AlTiSbO₆ (P4₂nm), temperature: 300
functional: r2SCAN+U
lattice thermal conductivity in its best direction at 300 K by the Boltzmann equation in r2SCAN+U: 18.46 W/(m K)
mean lattice thermal conductivity with one isotope of each element at 300 K by the Boltzmann equation in r2SCAN+U: 17.24 W/(m K)
share of the heat-carrying phonons' scattering that is by four-phonon collisions at 300 K by the Boltzmann equation in r2SCAN+U: 2.7 %
free path beyond which half of the heat is carried at 300 K by the Boltzmann equation in r2SCAN+U: 69.9 nm
lattice thermal conductivity along a at 300 K by the Boltzmann equation in r2SCAN+U: 16.44 W/(m K)
lattice thermal conductivity along b at 300 K by the Boltzmann equation in r2SCAN+U: 16.44 W/(m K)